First-principles data

We ran HSE06 hybrid DFT on K2Co(SeO4)2·6H2O (space group P21/c) and found that its calculated band gap E_g is 4.7 eV.
When CdBO2(OH) (space group P21/c) is calculated with HSE06 hybrid DFT, the calculated band gap E_g is 4.6 eV.
When Y12Cu6In (space group Im-3) is calculated with r2SCAN meta-GGA, the yttrium 4d occupation number per atom is 2.1, the E_F-referenced center of mass of the occupied Y 4d partial DOS is -1.48 eV, the copper 3d occupation number per atom is 9.7, the E_F-referenced center of mass of the occupied Cu 3d partial DOS is -3.54 eV, the indium 5s occupation number per atom is 1.2 and the E_F-referenced center of mass of the occupied In 5s partial DOS is -5.68 eV.
When downeyite (SeO2) is calculated with r2SCAN+rVV10, the electron eff. mass (ab plane) is 1.3 m0 and the c-axis electron effective mass is 0.38 m0.